Calculated properties

## NaLiLa4Co2O12 (R-3)
r2SCAN meta-GGA results
modulus of rigidity: 42 GPa
Young's modulus E: 115 GPa

## FeGeSi30 (P1)
r2SCAN meta-GGA results
modulus of rigidity: 64 GPa
Young's modulus E: 156 GPa

## Cu2Mo4O13 (P-1)
r2SCAN meta-GGA results
modulus of rigidity: 20 GPa
Young's modulus E: 52 GPa

## Li4Mg24Zn8Hf3O40 (P1)
r2SCAN meta-GGA results
modulus of rigidity: 93 GPa
Young's modulus E: 232 GPa